Simulation summary

crystal; space group; theory; remark; ω_max(Γ) [cm^-1]
CaAgTeI; R-3m; r2SCAN+D3(BJ); without LO-TO splitting; 218
MgGeTe2; P63mc; DFT (LDA); without LO-TO splitting; 296
Sc3O4Br; P4/mmm; DFT-r2SCAN; without LO-TO splitting; 617
NaBC; P-6m2; DFT (LDA); without LO-TO splitting; 1117